DFT results

formula; case; functional; remark; result
amorphous multicomponent oxide with In, Ga and Zn cations in a mole ratio of 3:2:1; Ga atom (bonded to 5 O at 1.90 to 1.99 Å), sample 8, generated by quenching, no defect introduced; r2SCAN meta-GGA; "such values missed their lab check; a learned potential made the glass"; "⁷¹Ga quadrupole coupling C_Q (eQV_zz/h) 20.5 MHz; ηQ 0.38"
Co at the Σ3(111)[1-10] coherent twin boundary in fcc Rh; solute in place of Rh, solute density per area 5.33 nm⁻²; r2SCAN + Landauer transport; "this method missed its lab check on pure metals' clean boundaries; what a magnetic solute adds depends strongly on the functional; may not be converged"; "ΔRA relative to the clean boundary 0.238 fΩ m²; RA 0.312 fΩ m²; mean electron reflectance 40.9 %; Landauer conductance per unit area 1.309 ×10¹⁵ S/m²"